[RPBE] PdFe2 in I4/mmm: density of electronic states g(E) within roughly 0.4 eV on either side of the Fermi level = 0.866 states/eV per atom, spin polarization around the Fermi energy = -64.88 %, largest local magnetic moment (spin contribution) = 2.874 μB
[DFT (PBE)] BaSrHf2O6 in Fm-3m (remark: doubtful): directionally averaged hole effective mass (harmonic mean) = 1.261 m0